formula & space group & system & functional & result \\
\hline
Li4NbO4 & I4/m & +3% biaxial strain in the (001) plane, other dimensions held & GGA-PBEsol & mean distance to the nearest neighbour 1.959 Å; shortest distance from O to its first shell of neighbours 1.947 Å; longest distance from O to its first shell of neighbours 2.060 Å \\
TaMo2CN2 & Cm, no. 8 & - & GGA-PBEsol & shortest distance from C to its first shell of neighbours 2.175 Å; longest distance from C to its first shell of neighbours 2.215 Å \\